First-principles data

According to PBEsol, LuYAl2O6 (space group P4/mmm) has a calculated smallest direct gap of 3.553 eV. According to PBE, titanium(IV) carbide (space group Fm-3m) (cell parameters taken from HfC) has a density of states within about 0.2 eV of the Fermi level of 0.178 states/eV per atom and a mean Fermi velocity of 5.315 10⁵ m/s. According to LDA, NbMo3S8 (space group Imm2) (-0.8% [100] uniaxial strain) has a volume of 17.0 Å³/atom. According to PBE, In2BNAs2 (space group P3m1) has a volume of 19.6 Å³/atom.